## a-HfO2 with OH coverage of 6.7 nm⁻², Si atom (in a molecule with no bond to the surface; bonded to N and 3 C; one of 2 alike) of intact adsorbed SiMe3(NHSiMe3), surface coverage 0.84 nm⁻²
r2SCAN ΔSCF on r2SCAN+rVV10 geometries results
remark: not checked against measurements; one small patch, and a learned potential made the glass
ΔBE(Si 2p3/2) relative to Si bonded to N and 3 C in gas-phase SiMe3(NHSiMe3): -0.42 eV
initial-state part of the Si 2p3/2 shift (relative to Si bonded to N and 3 C in gaseous SiMe3(NHSiMe3)): 0.38 eV
final-state (screening) part of the Si 2p3/2 shift (relative to Si bonded to N and 3 C in gaseous SiMe3(NHSiMe3)): -0.80 eV